{"formula": "RbMgIrCl6", "sg": "P312", "xc": "r2SCAN meta-GGA", "optical transition energy (median) [eV]": 9.718}
{"formula": "Y6WO12", "sg": "R-3", "case": "at 12 GPa", "xc": "DFT (PBEsol)", "optical transition energy (median) [eV]": 8.715}
{"formula": "stannite Cu₂ZnSiS₄", "sg": "I-42m, No. 121", "case": "+0.8% isotropic strain within the (110) plane", "xc": "DFT (PBEsol)", "optical transition energy (median) [eV]": 5.295, "energy relative to the unstrained structure [meV/atom]": 1.018, "average of the two in-plane principal stresses (tension taken as positive) [GPa]": 1.252}
{"formula": "orthorhombic perovskite MgGeO₃", "xc": "LAK", "optical transition energy (median) [eV]": 11.86}